{"compound": "m-HfO2", "system": "Ru interstitial (Ru_i), charge +3, spin 1/2, about Ci symmetry, nucleus: O with 3 Hf at 2.06 to 2.08 Å, 3.7 Å from the atom with the most spin, mean of 2 alike", "method": "PBEsol on HSE06 geometries", "¹⁷O A_iso [MHz]": -0.96, "anisotropic part b of the ¹⁷O hyperfine interaction (A∥ = a_iso + 2b) [MHz]": -1.21, "¹⁷O nuclear quadrupole coupling e²Qq/h [MHz]": -0.59, "net unpaired spin inside the atomic Voronoi polyhedron [electrons]": 0.006}
{"compound": "α-quartz SiO2", "space_group": "P3221", "system": "N on O's site next to interstitial Cu, charge +2, spin 1, about C1 symmetry, nucleus: O with 2 Si at 1.66 to 1.67 Å and 1 Cu at 2.21 Å, 3.33 Å from the atom with the most spin", "method": "hybrid DFT (HSE06)", "¹⁷O A_iso [MHz]": -15.4, "anisotropic part b of the ¹⁷O hyperfine interaction (A∥ = a_iso + 2b) [MHz]": -4.87, "¹⁷O nuclear quadrupole coupling e²Qq/h [MHz]": 4.79, "asymmetry parameter of the electric-field-gradient (EFG) tensor": 0.83, "net unpaired spin inside the atomic Voronoi polyhedron [electrons]": 0.049, "l = 0 projected spin population in the atom's PAW sphere [electrons]": 0.004}